Simulation summary

wurtzite AlN, Ti(Al)–Hᵢ, charge -1, spin 1/2, about Cs symmetry, nucleus: Al with 4 N at 1.86 to 1.90 Å, 3.13 Å from the atom with the most spin by PBEsol on HSE06 geometries (remark: the isotropic part lacks core polarization) -> isotropic ²⁷Al hyperfine coupling a 25.0 MHz, axial ²⁷Al hyperfine coupling b (A∥ = a + 2b) 0.54 MHz
theta-Al₂O₃, F(O)–F(O), charge +1, spin 1/2, on the O site with 3 Al at a mean 1.83 Å and the O site with 3 Al at a mean 1.79 Å, about C1 symmetry, nucleus: Al with 2 O at 1.76 to 1.77 Å and 2 F at 1.85 to 1.90 Å, with the most spin by HSE06 (remark: this charge is never the stable one; the isotropic part lacks core polarization) -> isotropic ²⁷Al hyperfine coupling a 766 MHz, axial ²⁷Al hyperfine coupling b (A∥ = a + 2b) 30.1 MHz